DFT results

Crystal & System & Method & Remark & Transition-state I–H bond length for the bond being broken [Å] & abs(ν_imag) at the TS, rigid slab [cm^-1] & q_Bader(ads) at the TS [e] & ΔE_ZPE‡ for the forward reaction [eV] \\
\hline
the reaction HI* → H* + I* on Rh(111) precovered with 1.9 acac per nm² & 1.57 nm² cell, acac: acetylacetonate & rev-vdW-DF2 & the saddle is mainly another motion than the bond's breaking & 1.67 & 255 & 0.15 & -0.02 \\